Computed values

4H-SiC in #186, Si-site vacancy (VSi), 4H polytype, charge -2, spin 1, on the quasi-cubic site of Si, about Cs symmetry, nucleus: C with 4 Si at 1.87 to 1.91 Å, 2.95 Å from the atom with the most spin, mean of 2 alike
functional: hybrid DFT (HSE06)
remark: not fully relaxed
isotropic ¹³C hyperfine coupling constant: 9.48 MHz
dipolar ¹³C hyperfine coupling constant T (A∥ = a_iso + 2T): 1.78 MHz
Voronoi spin population of the atom: 0.032 electrons
atomic s spin population ρs (PAW sphere): 0.003 electrons
p-orbital spin population in the atom's PAW sphere: 0.018 electrons